Calculated properties

[r²SCAN+rVV10] hydroxylated (101) face of α-cristobalite SiO₂ with 4.9 OH nm⁻² present as single silanols, band of the skeletal bend at N bonded to two C and Hf (mixed with the Hf-N stretch of N bonded to two C and Hf; the higher in wavenumber of 2 such; one mode per cell) at the reacting site after the step O-H* + Hf(NEtMe)4 → O-Hf(NEtMe)3* + HNEtMe, in-plane cell area of 1.6 nm² (remark: such values missed their lab check in r2SCAN+rVV10; the product may have lower forms): harmonic normal-mode frequency = 550 cm⁻¹, harmonic frequency of the deuterated isotopologue (D replacing H) = 475 cm⁻¹
[DFT-PBEsol] H-terminated Si(111) (one H per surface Si atom), band of the scissor of CH2 bonded to C and N (mixed with the antisymmetric deformation of CH3 bonded to C; 2 modes per cell) at the reacting site after the step Si-H* + Hf(NEtMe)4 → Si-Hf(NEtMe)3* + HNEtMe, in-plane cell area of 1.2 nm² (remark: the product may have lower forms): mean harmonic wavenumber weighted by IR intensity = 1424 cm⁻¹